With r2SCAN, we obtain for ZrAgGa$_2$ (P4/mmm) (-1.5% biaxial strain parallel to (001)) a mean atomic volume of 17.2 Å³ per atom. Calculations on SrCaBiI (R3m) with HSE06 yield a theoretical direct band gap of 1.653 eV and a hole eff. mass (directional harmonic avg.) of 0.398 m_e.